Task: estimate the r2SCAN+rVV10 on rescaled rev-vdW-DF2 geometries result for Ir(211) (stepped surface) with Rh on one top-plane Ir site (remark: the same calculation in rev-vdW-DF2 missed its lab check on pure metals).
Answer: Rh-for-Ir substitution energy vs. solid rhodium and iridium -0.35 eV and energy of segregation from the corresponding site 4.6 Å deep to this site (negative if favorable) -0.27 eV

Q: What does RPBE on r2SCAN geometries give for V on Ir's site in amorphous Ir45Ta55 (mean over sites) (remark: not checked against measurements; a learned potential made the glass; only 2 sites gave a value)?
A: The substitution energy with bulk V and bulk Ir as reference states is 0.73 eV.

Q: What does RPBE on rescaled rev-vdW-DF2 geometries give for a single Rh dopant replacing a host atom 2.1 Å under the Ru(0001) surface (remark: the same calculation in rev-vdW-DF2 missed its lab check on pure metals)?
A: The Rh-for-Ru substitution energy vs. solid rhodium and ruthenium is 0.16 eV and the energy of segregation from the corresponding site 4.2 Å deep to this site (negative if favorable) is 0.20 eV.

Q: What does PBEsol on r2SCAN geometries give for Be on Ta's site in amorphous Ta50C25N25 (mean over sites) (remark: not checked against measurements; a learned potential made the glass)?
A: The substitution energy with bulk Be and bulk Ta as reference states is 1.39 eV.

Q: What does rev-vdW-DF2 give for a single Rh-for-Ti substitution 3.1 Å under the mixed Si–Ti termination of TiSi(210) (cell axes ordered b < c < a) (remark: this method missed its lab check on pure metals)?
A: The Rh-for-Ti substitution energy vs. solid rhodium and titanium is 1.15 eV and the energy of segregation from the corresponding site 5.1 Å deep to this site (negative if favorable) is -0.07 eV.

Q: What does RPBE on rescaled rev-vdW-DF2 geometries give for substitutional Sc at the Mo site 2.4 Å below the Si-terminated (10-11) surface of hexagonal MoSi₂ (remark: the same calculation in rev-vdW-DF2 missed its lab check on pure metals)?
A: The Sc-for-Mo substitution energy vs. solid scandium and molybdenum is 0.65 eV and the energy of segregation from the corresponding site 4.6 Å deep to this site (negative if favorable) is 0.01 eV.

Q: What does rev-vdW-DF2 give for Pd in place of one W atom 5.1 Å below the Si-terminated tetragonal WSi2(112) surface (remark: this method missed its lab check on pure metals)?
A: The Pd-for-W substitution energy vs. solid palladium and tungsten is 1.19 eV.

Q: What does r2SCAN+rVV10 on rescaled rev-vdW-DF2 geometries give for Sn substituted for one Ti atom 2.2 Å below the TiN(100) surface (remark: the same calculation in rev-vdW-DF2 missed its lab check on pure metals)?
A: The energy change on replacing one titanium atom with tin (source: solid α-tin, sink: solid titanium) is 7.46 eV and the energy of segregation from the corresponding site 4.2 Å deep to this site (negative if favorable) is 0.39 eV.

Q: What does RPBE on rescaled rev-vdW-DF2 geometries give for a single Zr dopant replacing a host atom 1.8 Å under the Rh(100) surface (remark: the same calculation in rev-vdW-DF2 missed its lab check on pure metals)?
A: The Zr-for-Rh substitution energy vs. solid zirconium and rhodium is -2.43 eV and the energy of segregation from the corresponding site 3.7 Å deep to this site (negative if favorable) is -0.45 eV.

Task: estimate the r2SCAN result for Zr-for-Cu substitution in amorphous Cu₅₀Zr₅₀ (arithmetic mean over sites) (remark: not checked against measurements; a learned potential made the glass).
Answer: substitution energy with bulk Zr and bulk Cu as reference states 1.32 eV

Task: estimate the BEEF-vdW on rescaled rev-vdW-DF2 geometries result for a single Zr dopant replacing a host atom 5.2 Å under the Mo(111) surface (remark: the same calculation in rev-vdW-DF2 missed its lab check on pure metals).
Answer: Zr-for-Mo substitution energy vs. solid zirconium and molybdenum 0.08 eV

Q: What does BEEF-vdW on rescaled rev-vdW-DF2 geometries give for Zr in place of one Co atom in the top plane of the ferromagnetic Co(0001) surface (remark: the same calculation in rev-vdW-DF2 missed its lab check on pure metals)?
A: The Zr-on-Co substitutional formation energy E_form with chemical potentials from the elemental solids (Co ferromagnetic) is -0.59 eV and the energy of segregation from the corresponding site 4.0 Å deep to this site (negative if favorable) is -0.93 eV.

Task: estimate the rev-vdW-DF2 result for the Al/Ru-terminated RuAl(110) slab with H substituted for one of its top-layer Ru atoms (H sitting off-center within the vacancy, E_f of the vacancy included) (remark: this method missed its lab check on pure metals).
Answer: substitution energy E_sub, H on Ru site, μ_H = ½ μ(H₂, gas), μ_Ru = μ(bulk Ru) -0.24 eV and energy of segregation from the corresponding site 4.2 Å deep to this site (negative if favorable) -1.78 eV

Q: What does BEEF-vdW on rescaled rev-vdW-DF2 geometries give for H substituted for a single top-layer atom at the (100) face of ferromagnetic Ni (H sitting off-center within the vacancy, E_f of the vacancy included) (remark: the same calculation in rev-vdW-DF2 missed its lab check on pure metals)?
A: The E_sub(H_Ni), references ½ H₂ gas and FM solid Ni is 0.27 eV and the energy of segregation from the corresponding site 5.2 Å deep to this site (negative if favorable) is -1.21 eV.

Q: What does r2SCAN+rVV10 on rescaled rev-vdW-DF2 geometries give for the Ni/Si-terminated NiSi(010) slab with Sn substituted for one of its top-layer Si atoms (indexed with b < a < c) (remark: the same calculation in rev-vdW-DF2 missed its lab check on pure metals)?
A: The energy change on replacing one silicon atom with tin (source: solid α-tin, sink: solid silicon) is -0.48 eV and the energy of segregation from the corresponding site 5.0 Å deep to this site (negative if favorable) is -1.89 eV.

Q: What does r2SCAN give for La-for-Ni substitution in amorphous Ni₅₅W₄₅ (arithmetic mean over sites) (remark: not checked against measurements; a learned potential made the glass)?
A: The substitution energy with bulk La and bulk Ni as reference states is 3.05 eV.